hydroxylated (0001) surface of α-Al₂O₃ with a bridging OH density of 15.3 nm⁻², F atom (bonded to Ga; accepting an H bond from O; one of 3 alike) of intact adsorbed GaF3, coverage 0.73 per nm² by r²SCAN+rVV10 -> internuclear distance of the fluorine-gallium bond 1.76 Å, hydrogen-bond distance to the H of the donor O–H group 2.20 Å, vertical position with respect to the top non-H surface atom prior to adsorption 2.4 Å
β-Ga₂O₃ (C2/m), point defect F_{O}, charge +1, at a 3-fold site of O, Cs symmetry by r²SCAN -> shortest F–Ga bond length at the defect 1.933 Å, net spin magnetic moment 0 μ_B